{"formula": "Na2TaNbO6", "sg": "#146", "xc": "MACE-MPA-0 (machine-learned potential)", "compression modulus [GPa]": 111}
{"formula": "YScAl3N5", "sg": "Cm", "xc": "PET-OMat-S (machine-learned potential)", "compression modulus [GPa]": 183}
{"formula": "Au2HgSiTe4", "sg": "#121", "xc": "DFT (LDA)", "compression modulus [GPa]": 61}
{"formula": "ferroelectric LiTaO3", "sg": "R3c", "xc": "DFT-r2SCAN", "compression modulus [GPa]": 134, "observed": "bulk modulus = 126.36 GPa (trigonal, 298 K, Hill average of measured adiabatic single-crystal elastic constants)"}